AlNi (space group Pm-3m, No. 221), vacancy-mediated Ca diffusion, from substitutional Ca on the Ni sublattice plus an Ni vacancy, the most stable pair having Ca on an Al site by r²SCAN (remark: not checked against measurements; may not be converged with the cell's size; the host rearranges differently round the pair and the lone vacancy) -> binding energy of the solute–vacancy pair (positive values mean binding) 0.24 eV
TiSi (space group Pnma), Nb migration by the vacancy mechanism, on Ti's site, paired with a vacancy of Ti, axes b < c < a by RPBE on r2SCAN geometries (remark: not checked against measurements) -> binding energy of the solute–vacancy pair (positive values mean binding) 0.10 eV
TiSi₂ (space group Cmcm, No. 63), vacancy-mediated Ag diffusion, Ti-site substitution plus Ti vacancy, a < c < b cell convention by RPBE on r2SCAN geometries (remark: not checked against measurements) -> binding energy of the solute–vacancy pair (positive values mean binding) 0.27 eV
AlMo₃ (space group Pm-3n, No. 223), vacancy-mediated Li diffusion, substituting for Mo, as a complex with a vacant Mo site by r²SCAN (remark: not checked against measurements) -> binding energy of the solute–vacancy pair (positive values mean binding) 0.76 eV
TiRu (space group Pm-3m, No. 221), vacancy-mediated Be diffusion, substituting for Ti, as a complex with a vacant Ti site by PBEsol on r2SCAN geometries (remark: not checked against measurements; may not be converged with the cell's size) -> binding energy of the solute–vacancy pair (positive values mean binding) -0.39 eV
NbSi₂ (space group P6₂22, No. 180), vacancy-mediated Ga diffusion, substituting for Si, as a complex with a vacant Si site by PBEsol on r2SCAN geometries (remark: not checked against measurements) -> binding energy of the solute–vacancy pair (positive values mean binding) 0.04 eV
AlRu (space group Pm-3m, No. 221), vacancy-mediated Rh diffusion, substituting for Al, as a complex with a vacant Al site by RPBE on r2SCAN geometries (remark: not checked against measurements; a lower, disordered structure isn't counted; the vacancy wasn't relaxed in its final electronic state; in the lowest pair an atom of Ru has filled the Al vacancy and left its own site empty) -> binding energy of the solute–vacancy pair (positive values mean binding) 0.75 eV
WSi₂ (space group I4/mmm, No. 139), vacancy-mediated Ga diffusion, substituting for Si, as a complex with a vacant Si site by RPBE on r2SCAN geometries (remark: not checked against measurements; may not be converged with the cell's size) -> binding energy of the solute–vacancy pair (positive values mean binding) -0.11 eV
TaC (space group Fm-3m, No. 225), vacancy-mediated Y diffusion, substituting for Ta, as a complex with a vacant Ta site by RPBE on r2SCAN geometries (remark: not checked against measurements) -> binding energy of the solute–vacancy pair (positive values mean binding) -0.06 eV
HfB₂ (space group P6/mmm, No. 191), vacancy-mediated Ir diffusion, substituting for Hf, as a complex with a vacant Hf site by PBEsol on r2SCAN geometries (remark: not checked against measurements; may not be converged with the cell's size) -> binding energy of the solute–vacancy pair (positive values mean binding) 0.68 eV
ZrSi₂ (space group Cmcm, No. 63), vacancy-mediated Y diffusion, on Zr's site, paired with a Zr vacancy, axes c < a < b by r²SCAN (remark: not checked against measurements) -> binding energy of the solute–vacancy pair (positive values mean binding) -0.01 eV
AlSc (space group Pm-3m, No. 221), vacancy-mediated Cu diffusion, substituting for Al, as a complex with a vacant Al site by optB86b-vdW on r2SCAN geometries (remark: not checked against measurements) -> binding energy of the solute–vacancy pair (positive values mean binding) -0.05 eV
MoSi₂ (space group I4/mmm, No. 139), vacancy-mediated Pd diffusion, substituting for Si, as a complex with a vacant Si site by RPBE on r2SCAN geometries (remark: not checked against measurements; may not be converged with the cell's size) -> binding energy of the solute–vacancy pair (positive values mean binding) 0.09 eV
RhSi (space group Pnma, No. 62), vacancy-mediated Cu diffusion, Rh-substitutional, in a pair with V_Rh, axes chosen so that c > a > b by r²SCAN (remark: not checked against measurements) -> binding energy of the solute–vacancy pair (positive values mean binding) 0.40 eV
RhAl (space group Pm-3m), Ti migration by the vacancy mechanism, on Rh's site, paired with a vacancy of Rh by optB86b-vdW on r2SCAN geometries (remark: not checked against measurements) -> binding energy of the solute–vacancy pair (positive values mean binding) 0.15 eV
V₂N (space group P-31m, No. 162), vacancy-mediated In diffusion, V-site substitutional–vacancy pair, vacancy also on the V site by optB86b-vdW on r2SCAN geometries (remark: not checked against measurements; the host rearranges differently round the pair and the lone vacancy) -> binding energy of the solute–vacancy pair (positive values mean binding) 0.92 eV
Ti₂N (space group P4₂/mnm, No. 136), vacancy-mediated Sc diffusion, substituting for Ti, as a complex with a vacant Ti site by PBEsol on r2SCAN geometries (remark: not checked against measurements) -> binding energy of the solute–vacancy pair (positive values mean binding) 0.08 eV
ZrC (space group Fm-3m), Zn migration by the vacancy mechanism, on C's site, paired with a vacancy of C by optB86b-vdW on r2SCAN geometries (remark: not checked against measurements) -> binding energy of the solute–vacancy pair (positive values mean binding) 0.09 eV
MoN (space group Pnma, No. 62), vacancy-mediated Bi diffusion, on the Mo site, paired with a V_Mo, axes b < c < a by PBEsol on r2SCAN geometries (remark: not checked against measurements; the perfect host can distort, which makes this less sure; a structure wasn't relaxed in its final electronic state) -> binding energy of the solute–vacancy pair (positive values mean binding) 1.19 eV
MoP (space group P-6m2, No. 187), vacancy-mediated Na diffusion, substituting for Mo, as a complex with a vacant Mo site by r²SCAN (remark: not checked against measurements; a structure wasn't relaxed in its final electronic state) -> binding energy of the solute–vacancy pair (positive values mean binding) 0.21 eV
NbC (space group Fm-3m, No. 225), vacancy-mediated Ag diffusion, substituting for Nb, as a complex with a vacant Nb site by RPBE on r2SCAN geometries (remark: not checked against measurements; the ideal crystal is unstable in this method; the host rearranges differently round the pair and the lone vacancy) -> binding energy of the solute–vacancy pair (positive values mean binding) 0.43 eV
Ni2Al3 (space group P-3m1), Cr migration by the vacancy mechanism, on Al's site, paired with a vacancy of Al by PBEsol on r2SCAN geometries (remark: not checked against measurements) -> binding energy of the solute–vacancy pair (positive values mean binding) 0.07 eV